Q: What does DFT (r2SCAN) give for α-tin(111) (H-terminated 3.8 Å slab)?
A: The IP is 5.07 eV.

Task: estimate the DFT (r2SCAN) result for a boron-on-silicon substitution (site 2 of 5) in Pb3Si5 in Pmm2 (substituted fraction x = 1/20).
Answer: substitutional energy 0.29 eV

Q: What does PW91 give for the (100) surface of WOS in Cmmm (10.4 Å film)?
A: The electron work function is 4.61 eV.

Task: estimate the DFT (r2SCAN) result for NaAlSSe in R3m.
Answer: computed band gap 2.30 eV

Task: estimate the DFT (PBEsol) result for BaSrHf2O6 in P4/mmm.
Answer: unit-cell edge length a 4.125 Å, cell length c 8.249 Å, mass per unit volume 8.020 g/cm3, average nearest-neighbor distance ⟨d_NN⟩ 2.224 Å and mean interatomic distance between hafnium and its 6 nearest neighbouring atoms 2.063 Å

Task: estimate the optB88-vdW result for an arsenic-on-sulfur substitution (next to 2 Nb and 1 W) in VW2NbS8 in Pmm2 (dopant: As, 12.5%) (remark: doubtful: the average over energy may be far from the value at the Fermi level itself, and can even change the other way).
Answer: average DOS within approximately ±0.4 eV of the Fermi level 0.497 states/eV per atom

Q: What does vdW-DF-cx give for the (100) surface of IrCuAl4 in I422 (12.1 Å film)?
A: The average DOS within approximately ±0.2 eV of the Fermi level is 0.404 states/eV per atom.

Q: What does LAK give for a (001) film of SnGeO4 (~8 Å thick ({101} of the parent tetragonal lattice))?
A: The IP is 7.67 eV.